Simulation summary

* the gas-phase ion-pair formation e⁻ + CBrI → CI⁺ + Br⁻ + e⁻: r2SCAN-D4//ωB97X-D3(BJ) (remark: not checked against measurements) thermochemical threshold E_th(0 K) 8.19 eV
* electron-impact cracking of HfOBr2 gas to HfOBr⁺ + Br + 2e⁻: CCSD(T)//ωB97X-D3(BJ) (remark: not checked against measurements) thermochemical threshold E_th(0 K) 11.89 eV